First-principles data

At the HSE06+D3(BJ) level, In4 S1 Se1 Te2 (space group R3m) shows a calculated largest eigenvalue gap in the neighborhood of the Fermi level of 0.882 eV and a calculated HOMO-LUMO gap of 0.882 eV.
According to PBEsol, a Bi substitutional on Si in Al3 Co3 Si1 (space group R$\bar{3}$m) (1 of 4 replaced) has a mean density of states in a window of roughly ±0.4 eV centred on E$_F$ of 0.606 states/eV per atom, an electron spin polarization in an energy window around E$_F$ of -3.42 % and a largest on-site spin moment of 0.277 μB.
According to PBEsol, a N substitutional on O (2-fold site) in Bi1 Hf2 Na1 O6 (space group C2/m) (1 of 18 replaced) has a net spin magnetization integrated over the cell of 1 μB and a largest on-site spin moment of 0.644 μB.
According to r²SCAN, the Bi1 Cs2 F6(111) surface (space group Fm$\bar{3}$m) (slab thickness = 10.7 Å) has an E$_{vac}$ − E$_F$ of 5.58 eV.
At the HSE06 level, Hg substituting for Al (site 1 of 4) in CuAl3 (space group R-3m) (1 in 24) shows a ΔE$_{sub}$ of 0.62 eV.
According to PBEsol, Cu1 Ir1 Ru1 (space group P4/nmm) (remark: without LO-TO splitting) has a highest phonon wavenumber at q = 0 (without LO–TO splitting) of 250 1/cm.
At the r²SCAN level, Fe3 O12 Sc4 V1 (space group P$\bar{1}$) shows a net spin moment of 0.75 μ_B/atom.
At the HSE06 level, a S substitutional on O (site 1 of 4) in K1 La2 O6 Ta1 (space group C2/m) (1 of 24 replaced) shows a ΔE$_{sub}$ of 3.97 eV.
At the HSE06 level, a (101) thin film of Ge1 Th2 (about 12 Å thick, with zinc in place of the outermost germanium) shows an E$_{vac}$ − E$_F$ of 3.12 eV.
According to r2SCAN+SOC, the (001) surface of La8Al2Ge (space group C2/m) (13.4 Å film) has a mean density of states in a window of roughly ±0.2 eV centred on E$_F$ of 0.944 states/eV per atom.
According to r²SCAN, Ba2 Bi2 Ge1 (space group C2/m) has a unit cell dimension a of 13.07 Å, a lattice parameter b of 4.640 Å, a unit cell dimension c of 13.31 Å, a crystal density of 6.774 g cm⁻³, an average distance from each atom to its closest neighbor of 3.052 Å and a lattice parameter β (conventional cell) of 111.6 °.
At the PBEsol level, a Pd substitutional on Co (next to 9 Co and 3 Ni) in Co3 Cu1 Ni3 (space group R3m) (16.7% Pd doping) shows a mean density of states in a window of roughly ±0.4 eV centred on E$_F$ of 1.146 states/eV per atom, an electron spin polarization in an energy window around E$_F$ of -60.53 %, a net spin magnetization integrated over the cell of 12.02 μB and a largest on-site spin moment of 1.739 μB.